DFT results

Nd2AuZnSi2 in P-6m2, at 2 GPa by DFT (PBEsol) => spin polarisation near the Fermi level 92.68 %, maximum spin magnetic moment on a single atom 3.311 μ_B
Au$_{2}$Ca$_{2}$PSb in No. 156 by DFT (r2SCAN) (remark: without LO-TO splitting) => highest-frequency Γ mode without LO–TO splitting 200 cm-1